KCu2(SO4)2(OH)2 (20-1) (C2/m, #12), outermost layer O, subsurface SO and H, from the bulk band edges by r2SCAN meta-GGA -> ionization energy 8.33 eV
CuMgVO4 (111) (Cmcm, #63), outermost layer half a layer of MgO2, subsurface Cu, from the bulk band edges by HSE06 hybrid DFT -> ionization energy 6.45 eV
ScSbTe3 (Pnma), (102) surface, ending in Te over Sc, from the bulk band edges by HSE06 hybrid DFT -> ionization energy 5.21 eV
Sr8RhSi2O14 (20-1) (C2, #5), outermost layer O, subsurface SiO, from the bulk band edges by r2SCAN meta-GGA -> ionization energy 4.66 eV
MgTeO4 (11-1) (P2/c, #13), outermost layer O, subsurface O and O, from the bulk band edges by r2SCAN meta-GGA -> ionization energy 8.00 eV
SrV4O10 (P-1), (001) surface, ending in O over 2 O, 2 O, O and 4 V, from the bulk band edges by HSE06 hybrid DFT -> ionization energy 6.81 eV
Ag2MgFeF7 weberite (110), outermost layer half a layer of F, subsurface F and F, from the bulk band edges by r2SCAN+U -> ionization energy 6.72 eV
PdGeSeS2 (C2/m), (100) surface, ending in S over S and Pd, from the bulk band edges by HSE06 hybrid DFT -> ionization energy 6.48 eV
LiLa2IrO6 (P21/c), (011) surface, ending in 2 Li over O, from the bulk band edges by r2SCAN meta-GGA -> ionization energy 3.15 eV
Ba7CaIr2O12 (10-11) (R32, #155), outermost layer Ba, subsurface O, from the bulk band edges by r2SCAN meta-GGA (remark: The ionisation energy lies outside the usual range, so it may be wrong) -> ionization energy 2.87 eV
InAl3N4 (Cm), (10-1) surface, ending in InAlN2 over N, from the bulk band edges by r2SCAN meta-GGA -> ionization energy 5.03 eV
CaMgSnO4 (Imma), (110) surface, ending in half a plane of Ca over 2 O, from the bulk band edges by r2SCAN meta-GGA -> ionization energy 5.72 eV